Computed values

Within GFN1-xTB (tight binding), HfSi3C4 (P-4m2) is found to have an average electron effective mass of 0.78 mₑ. AgLaO (P4/nmm) was studied in HSE06, where its volume equals 21.7 Å³/atom. Sc6NiRu2Ir3 (C2/m) was studied in vdW-DF2, where its volume equals 17.6 Å³/atom. Within r2SCAN+rVV10, Ga₂In₂S₃Se (Cm) is found to have an E_f of -0.74 eV atom⁻¹. HfN₂Zn (I4̄2d) was studied in r2SCAN+D3(BJ), where its static k value equals 11.2. Within r2SCAN, AuCoS2 (R-3m) is found to have a second-order elastic constant C13 of 72.25 GPa, a second-order elastic constant C33 of 366.2 GPa, a second-order elastic constant C44 of 25.77 GPa, a νH of 0.317, an aggregate compressional wave velocity VP of 4.796 km s⁻¹ and a transverse wave speed cT in a polycrystalline solid of 2.481 km s⁻¹. Within PBEsol, Al₂CuPtTi₂ (P6̄m2) is found to have a basal-plane ρλ of 24.23 10⁻¹⁶ Ω m², a ρ0 × λ (∥ c) of 4.635 10⁻¹⁶ Ω m², a νH of 0.324, an aggregate compressional wave velocity VP of 5.507 km s⁻¹, a transverse wave speed cT in a polycrystalline solid of 2.811 km s⁻¹ and a θD from elastic constants of 382.8 K. BaCu₂F₂S₂Sr (P4mm) (under +3.6% shear between [110] and [001]) was studied in HSE06, where its calculated Eg (direct) equals 2.898 eV. Within PET-MAD-S 1.6 (machine-learned potential), AsCl₅Fr₂ (I4mm) ((001) biaxial strain, ε = +1.5%) is found to have a ΔE vs. the undeformed cell of 2.470 meV atom⁻¹ and an average in-plane stress (σxx + σyy)/2 (tensile > 0) of 0.432 GPa. Within PBEsol, FeMnSn₂ (Fm3̄m) is found to have a θD from elastic constants of 149.0 K. Ga₂GeMgN₄ (I4̄2m) was studied in HSE06, where its volume equals 11.5 Å³/atom. Within PBEsol, Hf₃Nb₂Sc (P6̄2m) is found to have a ρ0 × λ (∥ c) of 14.89 10⁻¹⁶ Ω m².